First-principles data

compound, space group, system, method, remark, result
PbZn5S6, P3m1, -, HSE06+D3(BJ), -, calculated min. direct gap 1.845 eV
Au2CuGe3, P-3m1, -, DFT-PBE, -, lattice parameter a 4.003 Å; c-axis length 16.20 Å; theoretical density 9.977 g/cc; ⟨dNN⟩ 2.621 Å; shortest center-to-vertex distance in the Ge coordination polyhedron 2.575 Å; first-shell Ge bond distance (max.) 2.741 Å
AlAsO4, I-4, -1% uniaxial strain along [001], HSE06@PBE, -, calculated min. direct gap 6.397 eV
AuIn, P4/mmm, [001] axis strained uniaxially by +1%, DFT-PBE, -, ⟨ε⊥⟩ -0.285 %
TaNbS3Se, P3m1, -, PBE+D3(BJ), -, electronic DOS in a window of about ±0.2 eV centered on the Fermi energy 0.833 states/eV per atom
Sn2SSe3, P3m1, lattice parameters set to W2SSe3 values, optB88-vdW, -, electronic DOS in a window of about ±0.2 eV centered on the Fermi energy 0.568 states/eV per atom
CdZn3Te4, P3m1, -1.2% biaxial strain in the (0001) plane, PBE0@PBE, -, calculated min. direct gap 2.506 eV
TaCo2Al, P4/mmm, -, SevenNet-l3i5 (machine-learned potential), doubtful: it relaxed to a cell whose proportions differ from the given one's by over 8%, V/N 13.0 A^3/atom
MoSSe, P-3m1, -, DFT (LDA), -, heat of formation -0.91 eV per atom
scandium orthotantalate, P-4m2, at 3 gigapascals, hybrid DFT (HSE06), -, calculated VBM–CBM gap 4.06 eV
In2NCl, -, sheet, HSE06@PBE, -, EA 4.39 eV
Ti2ZrS3Se3, P3m1, [1-100] axis strained uniaxially by +1.5%, DFT (LDA), -, E_strained − E_unstrained 1.645 meV per atom; longitudinal stress in uniaxial tension (+) or compression (−) 1.724 GPa
CoAlO3, R-3, -, DFT-PBE, -, V/N 8.8 A^3/atom
LiCa3VO6, R-3c, -, PBE+U, -, highest spin magnetic moment among all atomic sites 0.000 μ_B
Pb3Si3N8, Pm, -, DFT-PBE, doubtful: it includes the strain energy of another functional's geometry, heat of formation 0.19 eV per atom
Fe3NiB4, Cm, [100] axis strained uniaxially by +1%, DFT-PBEsol, -, electronic DOS in a window of about ±0.2 eV centered on the Fermi energy 0.661 states/eV per atom; spin polarisation in the vicinity of the Fermi level -33.23 %; highest spin magnetic moment among all atomic sites 1.067 μ_B